Computed values

Q: What does rev-vdW-DF2 give for CH3O* on O-precovered Mo(110), 10.7 O nm⁻² (in-plane cell area 1.12 nm²) (remark: the layer rearranges into a lower form than its reference; the layer has a lower arrangement that the search missed)?
A: The shortest bond from adsorbate O to surface Mo is 2.09 Å, the C-H bond length within the adsorbate is 1.10 Å and the C-O bond length within the adsorbate is 1.45 Å.